DFT results

BaTeI (010) (Immm) (thickness t = 9.7 Å) was studied in hybrid DFT (HSE06), where its ionization potential equals 5.18 eV.
Cd4ZnSe2Te3 (010) (Imm2) (thickness t = 8.8 Å) was studied in hybrid DFT (HSE06), where its surface energy equals 0.26 J/m².
Fr3As (0001) (P63/mmc) (thickness t = 22.7 Å) was studied in r²SCAN+D3(BJ)+SOC, where its density of states within about 0.2 eV of the Fermi level equals 0.645 states/eV per atom.
Within optB88-vdW, the Cl_Te defect (next to 6 Bi) in SnGeBi2Te5 (R3m) (substituted fraction x = 1/20) (remark: doubtful: it includes the strain energy of another functional's geometry) is found to have a substitution energy of -0.66 eV.
CsCd2BO3Cl2 (R32) was studied in DFT (LDA) (remark: doubtful: it includes the strain energy of another functional's geometry), where its energy of formation equals -1.84 eV per atom.
Within DFT-PBEsol, LaHfSbO6 (11-20) (P312) (thickness t = 10.8 Å) is found to have an ionization potential of 6.84 eV.
Within DFT (r2SCAN), monoclinic gadolinium niobate is found to have a largest spin moment on one atom of 6.934 μB.
Within DD-RSH-CAM, the N_O defect (next to 1 Ge and 2 Zr) in Zr2TiGeO8 (Cmmm) (substituted fraction x = 1/32) is found to have a computed widest gap near the Fermi level of 3.694 eV, a computed gap between filled and empty levels of 3.694 eV, a net spin moment of the cell of 1 μB and a largest spin moment on one atom of 0.698 μB.